Simulation summary

rev-vdW-DF2//r2SCAN+rVV10 predicts that the reaction OH(surface) + HF(g) → F(surface) + H2O(g) on germanium (100)-(2×1) whose dimers each hold one OH and one hydrogen, all OH on the same side of the row, after 1.6 OH per nm² are replaced by fluorine (cell area 1.28 nm²) (remark: r2SCAN+rVV10 missed its lab check on metals) has a coverage-averaged reaction energy, 0 → this coverage of -0.27 eV and a ΔE$_{r}$ averaged over the coverage interval starting at 0.8 nm⁻² and ending at this coverage of -0.26 eV. rev-vdW-DF2//r2SCAN+rVV10 predicts that the reaction F(g) → F(surface) on F adsorbed on clean ZrN(100), coverage 7.2 nm⁻² (cell area 0.84 nm²) (remark: not checked against measurements) has a coverage-averaged reaction energy, 0 → this coverage of -5.83 eV. RPA@PBEsol//r2SCAN+rVV10 gives the reaction HF(g) → HF(surface, split or whole) on 4H-SiC(0001) with one H on each top Si atom, after adsorbing 6.1 HF per nm² (cell area 0.98 nm²) (remark: r2SCAN+rVV10 missed its lab check on metals; a rebuilt layer, which a real surface needn't reach; on the hexagonally stacked one of this polytype's two terraces) a coverage-averaged reaction energy, 0 → this coverage of -0.93 eV. RPBE//r2SCAN+rVV10 gives the reaction 1/2 F2(g) → F(surface) on F-terminated Si(111) (one F per top Si atom) with 5.2 F per nm² additionally adsorbed (cell area 1.15 nm²) (remark: r2SCAN+rVV10 missed its lab check on metals; a rebuilt layer, which a real surface needn't reach) a coverage-averaged reaction energy, 0 → this coverage of -3.43 eV and a ΔE$_{r}$ averaged over the coverage interval starting at 3.5 nm⁻² and ending at this coverage of -3.52 eV.